First-principles data

Formula; Space group; System; Functional; Bulk resistivity at room temperature [uOhm cm]
Rh3Ti; P6_3/mmc, hexagonal; -; r²SCAN; 18.6
TiNbGe; P4/nmm; -; PBEsol; 19.6
CoPdGe2Si2; R-3m; -; PBEsol; 21.4
Sr3InO; Pm-3m; +1% biaxial strain in the (001) plane; PBEsol; 89.7
PdPtRhHf; Pmmm, orthorhombic; -; PBEsol; 18.2
Mg5Ga; R32; -; r²SCAN; 11.5
Rh2RuScB; P4/mmm, tetragonal; -; r²SCAN; 17.7
CuZnGa; P-62m; -; r²SCAN; 11.8